According to HSE06+D3, vanadium(IV) oxybromide [Imm2] has a magnetic moment of 0.00 μB per atom.

According to HSE06 hybrid DFT, lithium metaantimonate [R3̄] has a computed band gap of 5.00 eV.

In experiments on CoS2 (Pa-3), the formation enthalpy is -150.9 kJ/mol (cattierite, 298 K). At the r2SCAN+rVV10 level, CoS2 [Pa-3] shows a formation energy of -0.50 eV per atom.

According to r2SCAN+rVV10, Cu(NH3)2Br [C2/c] has a formation energy of -0.44 eV per atom.

At the r2SCAN meta-GGA level, CrFeCu₂S₄ [I4̄2m] shows a density of 4.17 g/cm³, an energy above competing phases of 114 meV/atom, a cohesive energy of 4.01 eV/atom and a states at Fermi level of 0.45 per eV per atom.

At the r2SCAN meta-GGA level, YVO4 [I41/amd] (element: Li) shows a computed band gap once filled with Li of 0.92 eV.

At the r2SCAN+rVV10 level, Mo₂NbCsTe₃ [P2₁/m] shows a volume of 29.9 Å³ per atom.

At the r2SCAN meta-GGA level, InPd₂Hf₂ [P4/mbm] shows a volume of 18.9 Å³ per atom.

Experimentally, SrWO4 (tetragonal, I41/a) has a density of 6.372 g/cm³ (X-ray). According to DFT (PBE), SrWO4 [Cmcm] has a density of 5.33 g/cm³, an energy above competing phases of 46 meV/atom and a cohesive energy of 6.39 eV/atom.

At the r2SCAN+rVV10 level, Sc₂TlF₇ [Cmmm] shows a magnetic moment of 0.00 μB per atom.

At the r2SCAN meta-GGA level, lutetium sesquiselenide [Pnma] shows a volume of 23.3 Å³ per atom.

According to DFT (PBE), Ti3Os2Cu2 [I4/mmm] has a formation energy of -0.46 eV per atom.